CaCr$_{2}$O$_{4}$ spinel, temperature: 600 by r2SCAN+U (remark: without scattering by spins) -> r2SCAN+U Boltzmann-transport lattice thermal conductivity κ$_{l}$ along the highest-κ direction at 600 K 8.52 W m⁻¹ K⁻¹, average κ$_{L}$ at 600 K without isotope scattering (r2SCAN+U, phonon BTE) 8.56 W m⁻¹ K⁻¹, κ$_{L}$ along a at 600 K (BTE, r2SCAN+U) 8.52 W m⁻¹ K⁻¹, κ$_{lat}$,b (600 K, BTE, r²SCAN+U) 8.52 W m⁻¹ K⁻¹, c-axis lattice thermal conductivity at 600 K from the Boltzmann transport equation with r2SCAN+U 8.52 W m⁻¹ K⁻¹
spinel Cr$_{2}$MgO$_{4}$, temperature: 600 by r2SCAN+U (remark: without scattering by spins) -> r2SCAN+U Boltzmann-transport lattice thermal conductivity κ$_{l}$ along the highest-κ direction at 600 K 24.06 W m⁻¹ K⁻¹, average κ$_{L}$ at 600 K without isotope scattering (r2SCAN+U, phonon BTE) 24.37 W m⁻¹ K⁻¹, κ$_{L}$ along a at 600 K (BTE, r2SCAN+U) 24.06 W m⁻¹ K⁻¹, κ$_{lat}$,b (600 K, BTE, r²SCAN+U) 24.06 W m⁻¹ K⁻¹, c-axis lattice thermal conductivity at 600 K from the Boltzmann transport equation with r2SCAN+U 24.06 W m⁻¹ K⁻¹
RaUO4 [Pbcm], temperature: 600 by r2SCAN+U -> r2SCAN+U Boltzmann-transport lattice thermal conductivity κ$_{l}$ along the highest-κ direction at 600 K 1.87 W m⁻¹ K⁻¹, average κ$_{L}$ at 600 K without isotope scattering (r2SCAN+U, phonon BTE) 1.62 W m⁻¹ K⁻¹, four-phonon contribution to the total scattering rate of heat-carrying phonons at 600 K (BTE, r2SCAN+U) 16.0 %, r2SCAN+U BTE phonon MFP at 50% thermal conductivity accumulation at 600 K 3.1 nm, κ$_{L}$ along a at 600 K (BTE, r2SCAN+U) 1.27 W m⁻¹ K⁻¹, κ$_{lat}$,b (600 K, BTE, r²SCAN+U) 1.69 W m⁻¹ K⁻¹